* tetragonal Y2HfIr4Si3 (P-4m2): DFT (r2SCAN) average net Bader charge per Y atom 1.81 e, average net Bader charge per Hf atom 1.60 e, average net Bader charge per Ir atom -1.81 e, average net Bader charge per Si atom 0.68 e
* orthorhombic Zr2Ti (Cmcm): DFT (r2SCAN) average net Bader charge per Zr atom 0.00 e, average net Bader charge per Ti atom -0.01 e
* KCuTeSe3 (P21/m): r2SCAN+rVV10 average net Bader charge per K atom 0.81 e, average net Bader charge per Cu atom 0.35 e, average net Bader charge per Te atom 0.94 e, average net Bader charge per Se atom -0.70 e
* orthorhombic Ag3VSe4 (Pmn21): r2SCAN+rVV10 average net Bader charge per Ag atom 0.38 e, average net Bader charge per V atom 1.44 e, average net Bader charge per Se atom -0.64 e
* orthorhombic ErFe6Ga6 (Immm): DFT (r2SCAN) average net Bader charge per Er atom 1.53 e, average net Bader charge per Fe atom -0.09 e, average net Bader charge per Ga atom -0.16 e
* orthorhombic SrLaCuSi3 (Fmmm): DFT (r2SCAN) average net Bader charge per Sr atom 1.35 e, average net Bader charge per La atom 1.45 e, average net Bader charge per Cu atom -0.54 e, average net Bader charge per Si atom -0.75 e
* Ba2CrTaS6 (R-3m): DFT (r2SCAN) average net Bader charge per Ba atom 1.56 e, average net Bader charge per Cr atom 1.40 e, average net Bader charge per Ta atom 2.22 e, average net Bader charge per S atom -1.12 e
* orthorhombic MgIn3Sn2 (Cmmm): DFT (r2SCAN) average net Bader charge per Mg atom 1.44 e, average net Bader charge per In atom -0.23 e, average net Bader charge per Sn atom -0.37 e
* monoclinic Ca2YMgTe4 (P2/m): r2SCAN+rVV10 average net Bader charge per Ca atom 1.43 e, average net Bader charge per Y atom 1.72 e, average net Bader charge per Mg atom 1.64 e, average net Bader charge per Te atom -1.56 e
* UAu2Al2 (P4/nmm): DFT (r2SCAN) average net Bader charge per U atom 1.60 e, average net Bader charge per Au atom -2.46 e, average net Bader charge per Al atom 1.66 e
* orthorhombic Cu3B6O12·H2O (Fdd2): r2SCAN+U average net Bader charge per Cu atom 1.28 e, average net Bader charge per H atom 0.61 e, average net Bader charge per B atom 2.44 e, average net Bader charge per O atom -1.51 e
* tetragonal FeNiRh2 (I4/mmm): DFT (r2SCAN) average net Bader charge per Fe atom 0.71 e, average net Bader charge per Ni atom 0.15 e, average net Bader charge per Rh atom -0.43 e
* orthorhombic V3Mo2Cr (Cmmm): DFT (r2SCAN) average net Bader charge per V atom 0.58 e, average net Bader charge per Mo atom -0.74 e, average net Bader charge per Cr atom -0.27 e
* ScPt2Au (I4/mmm): DFT (r2SCAN) average net Bader charge per Sc atom 1.72 e, average net Bader charge per Pt atom -0.65 e, average net Bader charge per Au atom -0.41 e
* Rb2SnI2Cl2 (I4/mmm): r2SCAN+rVV10 average net Bader charge per Rb atom 0.86 e, average net Bader charge per Sn atom 1.20 e, average net Bader charge per I atom -0.71 e, average net Bader charge per Cl atom -0.76 e
* rhombohedral MnPdTe2 (R3m): r2SCAN+rVV10 average net Bader charge per Mn atom 0.90 e, average net Bader charge per Pd atom -0.35 e, average net Bader charge per Te atom -0.28 e